Simulation summary

compound; case; theory; remark; shift of the vacuum level from the unmodified surface (against the potential deep in the slab) [eV]
amorphous HfO2 with 6.7 OH per nm², after replacing 0.8 OH per nm² by Br; 1.20 nm² cell; r²SCAN+rVV10; one patch of a glass that a learned potential made; 0.73
HCl-adsorbed bixbyite In2O3(111) (6.8 HCl/nm², initially bare); surface unit cell of 1.78 nm²; rev-vdW-DF2//r²SCAN+rVV10; a rebuilt layer, which a real surface needn't reach; 1.28
a rearranged form of bare β-Ga2O3(010), after adsorbing 20.4 H per nm²; 1.37 nm² cell; RPBE//r²SCAN+rVV10; a rebuilt layer, which a real surface needn't reach; -1.24
formerly bare AlN(10-10) after exchanging 2.2 N per nm² for Br at 3 Br per N; surface unit cell of 0.93 nm²; r²SCAN+rVV10; -; 1.40
initially bare wurtzite ZnO(10-10) after substitution of 6.0 O/nm² by S; surface unit cell of 1.34 nm²; HSE06//r²SCAN+rVV10; -; 0.39
mixed H/Br-terminated Si(111), made from the one-H-per-top-Si-atom surface by replacing 5.2 H per nm² with Br; surface unit cell of 1.15 nm²; RPBE//r²SCAN+rVV10; r2SCAN+rVV10 missed its lab check on level shifts; 0.61
β-Si3N4(0001) with 6.0 F and 6.0 NH per nm², after replacing 2.7 N per nm² by 3 F each; 1.50 nm² cell; r²SCAN+rVV10; "a rebuilt layer, which a real surface needn't reach; this coverage is unstable against its neighbours, or a lower structure was missed"; 0.74
initially bare anatase TiO2(101), after adsorbing 5.2 HBr per nm²; 1.16 nm² cell; HSE06//r²SCAN+rVV10; -; 0.93